First-principles data

compound, space group, theory, remark, highest zone-center phonon frequency [cm⁻¹]
Hf₄NbN₅, No. 87, GGA-PBEsol, without LO-TO splitting, 568
Zr₃Pd₂In, No. 123, GGA-PBEsol, without LO-TO splitting, 197
Ca₂RhIn₃, No. 194, PET-OMat-S (machine-learned potential), without LO-TO splitting, 199
Pt2NiCu9, P-3m1, GGA-PBEsol, without LO-TO splitting, 259
MnAu₂Ga, No. 225, PET-OMat-S (machine-learned potential), without LO-TO splitting, 157
Ta₃TiC₃Si, No. 8, GGA-PBEsol, without LO-TO splitting, 756
ZrV2Ru3, P4/mmm, SevenNet-0 (machine-learned potential), without LO-TO splitting, 258
TiNbWAl, No. 99, PET-OMat-S (machine-learned potential), without LO-TO splitting, 290
YPdAuAg, No. 119, GGA-PBEsol, without LO-TO splitting, 187
Ta₂WMo₂, No. 42, PET-MAD-S 1.6 (machine-learned potential), without LO-TO splitting, 196
Y3IrO, Cmcm, SevenNet-l3i5 (machine-learned potential), without LO-TO splitting, 313
Ti₂HgBr₄, No. 12, PET-OMat-S (machine-learned potential), doubtful: it relaxed to a cell whose proportions differ from the given one's by over 8%; without LO-TO splitting, 313
Co₂AsTe₂, No. 194, rVV10, without LO-TO splitting, 266
Hg₄ZnSe₂Te₃, No. 44, PET-MAD-S 1.6 (machine-learned potential), without LO-TO splitting, 183
Ba₃IrO₇, No. 127, GGA-PBEsol, without LO-TO splitting, 732
ordered In₀.₅Ga₀.₅Se, No. 51, PET-MAD-S 1.6+D3(BJ) (machine-learned potential), without LO-TO splitting, 288
NbFeS₅, No. 11, r²SCAN+rVV10, doubtful; without LO-TO splitting, 587
Rh₃GeBi₂, No. 36, MACE-MPA-0 (machine-learned potential), without LO-TO splitting, 200
Ba2IrO6, Fm-3m, SevenNet-l3i5 (machine-learned potential), without LO-TO splitting, 671
LaPd2Sn2, C2/m, GGA-PBEsol, without LO-TO splitting, 212
Pt₂SnBi, No. 59, GGA-PBEsol, without LO-TO splitting, 194
Zn6Se5Te, P31m, GGA-PBEsol, without LO-TO splitting, 228
In₃PSb₂, No. 164, GGA-PBEsol, without LO-TO splitting, 178
TaPt₈, No. 139, PET-OMat-S (machine-learned potential), without LO-TO splitting, 171